First-principles data

* beta-SrCN2 (R-3m): PBEsol electronic permittivity 3.25, lowest optical vibration at Γ 202 cm⁻¹, highest vibration at Γ, with the longitudinal shift 2165 cm⁻¹, frequency of Sr in step with its own copies 138 cm⁻¹